At the r²SCAN level, Sr₃In₄Ga₂ (C2/m) shows an elastic stiffness C46 of -5.0 GPa.

According to r²SCAN+U, V₃O₂F₅ (Immm) has an elastic stiffness C11 of 111 GPa, an elastic stiffness C12 of 17.1 GPa, an elastic stiffness C13 of 21.2 GPa, an elastic stiffness C22 of 148 GPa, an elastic stiffness C23 of 59.9 GPa and an elastic stiffness C33 of 71.1 GPa.

According to r²SCAN, LiSmP₄O₁₂ (C2/c) has an elastic stiffness C44 of 38.5 GPa, an elastic stiffness C55 of 34.5 GPa, an elastic stiffness C66 of 26.3 GPa, an elastic stiffness C15 of 9.9 GPa, an elastic stiffness C25 of 5.0 GPa and an elastic stiffness C35 of 16.0 GPa.

At the r²SCAN level, Ni₃RuSi₄ (Pm) shows an elastic stiffness C44 of 128 GPa, an elastic stiffness C55 of 141 GPa, an elastic stiffness C66 of 137 GPa, an elastic stiffness C15 of 5.8 GPa, an elastic stiffness C25 of -1.1 GPa and an elastic stiffness C35 of -1.2 GPa.

According to r²SCAN+rVV10, PdSnTe4 (P2/m) has an elastic stiffness C44 of 32.2 GPa, an elastic stiffness C55 of 25.1 GPa, an elastic stiffness C66 of 20.5 GPa, an elastic stiffness C15 of -3.5 GPa, an elastic stiffness C25 of 16.1 GPa and an elastic stiffness C35 of -11.4 GPa.

At the r²SCAN level, Sr₂AgGa₃Al₄ (P4̄m2) shows an elastic stiffness C11 of 101 GPa, an elastic stiffness C12 of 39.0 GPa, an elastic stiffness C13 of 39.9 GPa, an elastic stiffness C33 of 118 GPa, an elastic stiffness C44 of 41.6 GPa and an elastic stiffness C66 of 37.9 GPa.

At the r²SCAN level, NbW₄ (C2/m) shows an elastic stiffness C46 of -19.9 GPa.

At the r²SCAN+U level, YCoTeO₆ (P3̄1c) shows an elastic stiffness C11 of 319 GPa, an elastic stiffness C12 of 133 GPa, an elastic stiffness C13 of 112 GPa, an elastic stiffness C33 of 218 GPa, an elastic stiffness C44 of 88.7 GPa and an elastic stiffness C15 of 24.2 GPa.

At the r²SCAN level, BaAlSi5O2N7 (P1) shows an elastic stiffness C44 of 80.6 GPa, an elastic stiffness C55 of 94.8 GPa, an elastic stiffness C66 of 93.0 GPa, an elastic stiffness C14 of 10.1 GPa, an elastic stiffness C15 of -4.2 GPa and an elastic stiffness C16 of -2.7 GPa.

At the r²SCAN level, NaBa3Si23 (Pm-3n) shows an elastic stiffness C11 of 158 GPa, an elastic stiffness C12 of 47.2 GPa and an elastic stiffness C44 of 50.0 GPa.

According to r²SCAN, ScSi4B18C (C2/m) has an elastic stiffness C11 of 384 GPa, an elastic stiffness C12 of 49.6 GPa, an elastic stiffness C13 of 103 GPa, an elastic stiffness C22 of 417 GPa, an elastic stiffness C23 of 92.7 GPa and an elastic stiffness C33 of 365 GPa.

According to r²SCAN+rVV10, C₃₀H₃₄O₂ (P1̄) has an elastic stiffness C24 of 0.3 GPa, an elastic stiffness C25 of 1.4 GPa, an elastic stiffness C26 of 0.7 GPa, an elastic stiffness C34 of -3.8 GPa, an elastic stiffness C35 of -2.0 GPa and an elastic stiffness C36 of -0.4 GPa.

At the r²SCAN level, Sr₂CuRh₃O₈ (Cm) shows an elastic stiffness C44 of 9.9 GPa, an elastic stiffness C55 of 10.9 GPa, an elastic stiffness C66 of 45.3 GPa, an elastic stiffness C15 of -15.4 GPa, an elastic stiffness C25 of -13.9 GPa and an elastic stiffness C35 of -23.0 GPa.

At the r²SCAN+rVV10 level, Y₂GeSe (R3̄m) shows an elastic stiffness C11 of 131 GPa, an elastic stiffness C12 of 40.1 GPa, an elastic stiffness C13 of 46.8 GPa, an elastic stiffness C33 of 124 GPa, an elastic stiffness C44 of 61.8 GPa and an elastic stiffness C14 of 16.5 GPa.

According to r²SCAN+rVV10, K₃WO(SH)S₃ (Pmn2₁) has an elastic stiffness C44 of 10.7 GPa, an elastic stiffness C55 of 13.5 GPa and an elastic stiffness C66 of 11.6 GPa.

At the r²SCAN level, La₄PN₂ (Cmcm) shows an elastic stiffness C44 of 35.8 GPa, an elastic stiffness C55 of 46.3 GPa and an elastic stiffness C66 of 49.0 GPa.

At the r²SCAN level, ZrMnFeP₂ (I4̄m2) shows an elastic stiffness C11 of 393 GPa, an elastic stiffness C12 of 137 GPa, an elastic stiffness C13 of 131 GPa, an elastic stiffness C33 of 339 GPa, an elastic stiffness C44 of 117 GPa and an elastic stiffness C66 of 142 GPa.

According to r²SCAN, Bi₆MgNb₃O₁₈ (P1) has an elastic stiffness C44 of 38.8 GPa, an elastic stiffness C55 of 58.6 GPa, an elastic stiffness C66 of 58.5 GPa, an elastic stiffness C14 of -2.3 GPa, an elastic stiffness C15 of 1.6 GPa and an elastic stiffness C16 of -0.2 GPa.

According to r²SCAN, Hf₂TaAlB₈ (P6/mmm) has an elastic stiffness C11 of 603 GPa, an elastic stiffness C12 of 74.1 GPa, an elastic stiffness C13 of 109 GPa, an elastic stiffness C33 of 432 GPa and an elastic stiffness C44 of 121 GPa.

At the r²SCAN+rVV10 level, C₁₁H₁₇NO₂ (P2₁) shows an elastic stiffness C11 of 54.0 GPa, an elastic stiffness C12 of 6.6 GPa, an elastic stiffness C13 of 8.4 GPa, an elastic stiffness C22 of 21.1 GPa, an elastic stiffness C23 of 9.1 GPa and an elastic stiffness C33 of 30.3 GPa.

According to r²SCAN, Sr₃Mg₂P₄ (C2/m) has an elastic stiffness C44 of 35.2 GPa, an elastic stiffness C55 of 34.9 GPa, an elastic stiffness C66 of 32.7 GPa, an elastic stiffness C15 of 0.5 GPa, an elastic stiffness C25 of -6.7 GPa and an elastic stiffness C35 of 10.5 GPa.

According to r²SCAN+U, Mg₂MnNb₂O₈ (C2/c) has an elastic stiffness C11 of 223 GPa, an elastic stiffness C12 of 95.9 GPa, an elastic stiffness C13 of 97.2 GPa, an elastic stiffness C22 of 228 GPa, an elastic stiffness C23 of 98.9 GPa and an elastic stiffness C33 of 264 GPa.

At the r²SCAN+U level, FeRhF₆ (R3̄) shows an elastic stiffness C15 of -5.3 GPa.

At the r²SCAN+rVV10 level, RbHoSe₂ (R3̄m) shows an elastic stiffness C11 of 82.6 GPa, an elastic stiffness C12 of 22.0 GPa, an elastic stiffness C13 of 25.2 GPa, an elastic stiffness C33 of 75.2 GPa, an elastic stiffness C44 of 28.3 GPa and an elastic stiffness C14 of 11.3 GPa.

According to r²SCAN, ZrTaCN (R3m) has an elastic stiffness C11 of 522 GPa, an elastic stiffness C12 of 165 GPa, an elastic stiffness C13 of 183 GPa, an elastic stiffness C33 of 488 GPa, an elastic stiffness C44 of 199 GPa and an elastic stiffness C14 of 36.0 GPa.

At the r²SCAN level, Y₂Sc₃Ni₂ (C2/m) shows an elastic stiffness C11 of 95.1 GPa, an elastic stiffness C12 of 46.5 GPa, an elastic stiffness C13 of 39.4 GPa, an elastic stiffness C22 of 92.3 GPa, an elastic stiffness C23 of 47.9 GPa and an elastic stiffness C33 of 78.8 GPa.

At the r²SCAN+U level, MgV₅O₁₀ (P1) shows an elastic stiffness C45 of -7.4 GPa, an elastic stiffness C46 of -9.7 GPa and an elastic stiffness C56 of 3.1 GPa.

According to r²SCAN, Ti₆InBi (Pm3̄) has an elastic stiffness C11 of 221 GPa, an elastic stiffness C12 of 51.7 GPa and an elastic stiffness C44 of 48.8 GPa.

At the r²SCAN level, LaRh2P (Cmcm) shows an elastic stiffness C44 of 57.6 GPa, an elastic stiffness C55 of 90.4 GPa and an elastic stiffness C66 of 47.1 GPa.

At the r²SCAN+rVV10 level, hydrogen fluoride (Cmcm) shows an elastic stiffness C11 of 42.9 GPa, an elastic stiffness C12 of 15.1 GPa, an elastic stiffness C13 of 5.3 GPa, an elastic stiffness C22 of 67.6 GPa, an elastic stiffness C23 of 5.3 GPa and an elastic stiffness C33 of 23.9 GPa.

According to r²SCAN, Ti₂NiAs (P2₁/m) has an elastic stiffness C11 of 301 GPa, an elastic stiffness C12 of 107 GPa, an elastic stiffness C13 of 95.0 GPa, an elastic stiffness C22 of 251 GPa, an elastic stiffness C23 of 136 GPa and an elastic stiffness C33 of 213 GPa.

According to r²SCAN, Sc3Ni4Zn2 (C2/m) has an elastic stiffness C11 of 137 GPa, an elastic stiffness C12 of 84.4 GPa, an elastic stiffness C13 of 80.4 GPa, an elastic stiffness C22 of 199 GPa, an elastic stiffness C23 of 98.3 GPa and an elastic stiffness C33 of 168 GPa.